Simulation summary

compound  symmetry  method  Fermi-level density of states [per eV per atom]
Zr₂PdH₂  I4/mmm  r²SCAN  0.68
YNi₂Zn₉  I4₁/amd  r²SCAN  0.56
TiFe₄Sn  F4̄3m  r²SCAN  0.36
La₂Au₃Sn₆  I4mm  r²SCAN  0.42
MgCu5  Cmmm  r²SCAN  0.29
Nb4AuInC2  P-6m2  r²SCAN  0.38
Y₃Rh₂Sn₃  Cmcm  r²SCAN  0.53
LaY2Sn  P4/mmm  r²SCAN  0.92